First-principles data

Cd₅HgSe₆ in R3, #146, Sb_{Se} defect (site 3 of 4), 1 of 12 replaced by MACE-MPA-0+D3(BJ) (machine-learned potential) → substitution energy 1.7 eV
Mg₇In₂ in P3̄1m, #162, (112̄0)-oriented surface, t_film = 11.0 Å by r²SCAN → work function 3.6 eV
MgBe₂Hg₉S₆Te₆ in Cm, #8 by PBEsol → energy of mixing from BeHg3S2Te2 and MgHg3S2Te2 in the R3m structure -6.992 meV/atom
AuCoO₂ in R3̄m, #166, (112̄0)-oriented surface, t_film = 4.3 Å by HSE06 → net moment 0.7 μB per atom
NbVN₂ in P6̄m2, #187 by r²SCAN → density of states within about 0.4 eV of the Fermi level 0.316 states/eV per atom
copper zinc tin sulphide in I4̄2m, #121, Re_{Cu} defect, 1 of 8 replaced by r²SCAN → lattice constant a 5.456 Å, lattice constant c 10.88 Å, mean distance from the doped site to its 4 nearest neighbours 2.261 Å, change in volume per atom 2.138 %
HgZnSe₂ in Pna2₁, #33, (100)-oriented surface, t_film = 3.6 Å by HSE06 → electron affinity 3.8 eV
Al₂C in P6₃/mmc, #194, (112̄0)-oriented surface, t_film = 9.3 Å by r²SCAN → ionization potential 4.2 eV